amorphous InGaZnO4, O atom (bonded to 2 In and 1 Ga; 3.82 Å from the defect) at an O vacancy (charge 0; the missing O was bonded to 1 Ga and 2 Zn; nearest metals Ga at 1.5 Å, Zn at 1.5 Å, Zn at 2.2 Å, Ga at 3.2 Å and Ga at 3.6 Å) / r²SCAN (remark: such values missed their lab check; a learned potential made the glass) / ¹⁷O NMR quadrupolar coupling parameter C_Q: -4.75 MHz / quadrupolar asymmetry parameter ηQ: 0.71